Simulation summary

* intermetallic CoNi2Au3Sn6(100) (C2/m), 19.0 Å thick film: r²SCAN+rVV10 computed E_g 0.0 eV